Simulation summary

formula, case, theory, remark, initial-state oxygen 1s core-electron binding energy minus its mean value in the film without defects [eV], defect-induced initial-state shift in the O 1s binding energy of the same atom [eV]
melt-quenched amorphous InGaZnO4 (quench rate 3 K/ps), "O atom (bonded to 1 In, 2 Ga and 1 Zn; 3.78 Å from the defect) at an O vacancy holding two H (charge +2; as one H on metal and a hydroxyl; the missing O was bonded to 3 Ga; nearest metals Ga at 1.6 Å, Ga at 2.1 Å, Ga at 2.7 Å, Ga at 2.9 Å and In at 3.4 Å)", DFT (r2SCAN), "not checked against measurements; a learned potential made the glass; includes a lasting rearrangement of the glass; without the cell's charged background, about 0.2 eV higher per unit of positive charge; with the core hole its sign may differ", 0.28, -0.12